DFT results

bilayer of GaSe-type GaInS2 (S-Ga-In-S from the bottom) on PtSe2 in AbC CaaC stacking, sites lettered from the bottom, anions in capitals, strained to a common lattice by r2SCAN+rVV10 (remark: not checked against measurements) => energy relative to AbC AbbA stacking 78.60 meV per unit cell, vdW gap d$_{vdW}$ (atomic plane to atomic plane) 3.830 angstrom, electrostatic potential step Δφ across the slab (vacuum above minus below) -349.1 mV
bilayer of GaSe-type Ga2SSe (S-Ga-Ga-Se from the bottom) on ZrS2 midway between AbC AbbA and AbC BccB stacking, sites lettered from the bottom, anions in capitals, strained to a common lattice by rev-vdW-DF2 (remark: not checked against measurements; sensitive to the choice of valence shells) => energy relative to AbC AbbA stacking 23.59 meV per unit cell, vdW gap d$_{vdW}$ (atomic plane to atomic plane) 3.133 angstrom
bilayer of GaSe-type GaInS2 (S-In-Ga-S from the bottom) on HfSe2 midway between AbC AbbA and AbC BccB stacking, sites lettered from the bottom, anions in capitals, strained to a common lattice by rev-vdW-DF2 (remark: not checked against measurements; sensitive to the choice of valence shells) => energy relative to AbC AbbA stacking 22.58 meV per unit cell, vdW gap d$_{vdW}$ (atomic plane to atomic plane) 3.147 angstrom